Calculated properties

compound	space group	case	functional	remark	result
triclinic ZnCd2Al2S6	P1	cell parameters taken from ZnCd2Al2Se6	r2SCAN meta-GGA	without LO-TO splitting	highest Γ-point phonon frequency 396 1/cm
tetragonal titanium orthosilicate	I-4	+1.5% isotropic strain within the (001) plane	MACE-MPA-0 (machine-learned potential)	doubtful: it relaxed to a cell whose proportions differ from the given one's by over 8%	average volume per atom 20.6 Å³/atom
trigonal Cs2CoS2F	P-3m1	under uniaxial strain of +1.5% in the [0001] direction	SOGGA11	-	calculated band gap Eg 0.57 eV
Cd2YSnN	P4/mmm	-	r2SCAN meta-GGA	-	ΔHf -0.35 eV per atom
rhombohedral GeCdZn5Se7	R3m	-	PET-OMat-S (machine-learned potential)	-	ΔHf -0.58 eV per atom
Mg2Rh	C2/m	-	DFT-LDA	-	average volume per atom 16.3 Å³/atom
MgCd2ZnS4	Pm	-	TPSS	-	calculated band gap Eg 1.97 eV
orthorhombic CaLaAuCu	Amm2	-	WC	-	calculated band gap Eg 0.00 eV
Nb3Mo4	R-3m	-	PET-OMAD-S (machine-learned potential)	-	wavenumber of the lowest-lying optical phonon at the Brillouin zone centre (negative if imaginary) 152.0 1/cm
tetragonal SrReGe	P4/nmm	-	GAM	-	DOS near EF (about ±0.2 eV) 1.112 states/eV per atom
orthorhombic Ga3AlP2As2	Amm2	-	TASK	-	calculated direct gap Eg,dir 2.196 eV
hexagonal SrPdSb	P6_3/mmc	-	r²SCAN+SOC	-	calculated band gap Eg 0.00 eV
Hf6N2O	P-31m	at 5 GPa	r²SCAN+rVV10	-	DOS near EF (about ±0.2 eV) 0.623 states/eV per atom
orthorhombic Hg3S2Se	Immm	-	DFT-LDA	-	DOS near EF (about ±0.2 eV) 0.446 states/eV per atom
monoclinic Li6YLuP4	C2/m	-	PET-OMAD-S (machine-learned potential)	-	arithmetic mean of the Voigt and Reuss shear moduli 50.19 GPa; E_Hill 118.5 GPa; Poisson's ratio from the Hill-averaged bulk and shear moduli 0.180; longitudinal wave velocity of the polycrystalline aggregate 5.769 km s⁻¹; aggregate shear-wave velocity VS 3.603 km s⁻¹; Debye temperature from elastic constants 475.3 K
rhombohedral Ga7As4Sb3	R3m	under an applied pressure of 4 GPa	MACE-MPA-0 (machine-learned potential)	without LO-TO splitting	highest Γ-point phonon frequency 260 1/cm